Compound & Case & Functional & Remark & Smallest-magnitude ¹¹B A-tensor principal component [MHz] & Intermediate-magnitude principal value of the ¹¹B hyperfine tensor [MHz] & Boron-11 HFC principal value (largest in magnitude) [MHz] & Core contribution to A$_{iso}$(¹¹B) [MHz] \\
\hline
h-boron nitride & B on the N site (B$_{\mathrm{N}}$), at the measured lattice, charge -1, spin 1/2, about C3v symmetry, nucleus: B with 3 N at 1.45 Å, 2.87 Å from the atom with the most spin & HSE06 hybrid DFT & in a test radical the isotropic part was over 25% off the all-electron value & 0.04 & -2.48 & -2.48 & 0.34 \\